Computed values

tetragonal Co8Ru4W2MoNb [I4mm, #107]
functional: DFT (PBEsol)
volume: 12.2 Å³/atom

monoclinic C10H8N2 [P21/c, #14], pressure: 3 GPa
functional: BEEF-vdW
mean electron mass: 4.56 m_e